DFT results

Q: What does RPBE//rev-vdW-DF2 give for cyclo[CH2CH2CH2CH2CH]* → cyclo[CH2CH2CH2CHCH]* + H* on Al/Sc-terminated Al3Sc(111)?
A: The barrier height from the adsorbed reactant to the transition state is 0.69 eV.

Task: estimate the LC-ωPBE-D3(BJ)/SMD//B3LYP-D4 result for the oxidation by aqueous HO2⁻ of the Si-Si bond at a (100)-like SiH2-Si edge site of the H-terminated Si10 cage model of silicon (3 further explicit waters, etchant at 1 mol/L, multistep oxidation) (remark: this method missed its lab check).
Answer: Δ‡G at 25 °C (greatest increase from the reactants or any preceding local minimum) 71.4 kJ/mol and log10 k (Eyring, per bond, k in s⁻¹, 25 °C, 1 M etchant) 0.3

Task: estimate the detailed balance with unit sticking on optB88-vdW//rev-vdW-DF2 result for Al(CH3)3 adsorbed on the Al-terminated (110) surface of γ-TiAl (remark: the same calculation in rev-vdW-DF2 missed its lab check on binding energies; some starts fell apart, so it may be short-lived).
Answer: desorption rate constant at 200 °C, log10(k/s⁻¹) 8.5, desorption rate constant at 300 °C, log10(k/s⁻¹) 10.1 and desorption rate constant at 400 °C, log10(k/s⁻¹) 11.2

Q: What does GGA-PBEsol give for Zn_i diffusion in alpha-quartz O2Si (P3221, no. 154) (path: the lowest for long-range travel along one line, charge +2) (remark: not checked against measurements)?
A: The lowest eigenvalue of the saddle-point elastic dipole tensor relative to the orientation-averaged ground state (positive for lattice expansion) is -2.1 eV, the middle eigenvalue of ΔP = P_saddle − ⟨P_ground state⟩, with ⟨ ⟩ the average over orientations (positive for lattice expansion) is -1.6 eV and the largest principal value of the saddle-point elastic dipole tensor relative to the orientationally averaged ground-state dipole tensor (positive for lattice expansion) is 1.9 eV.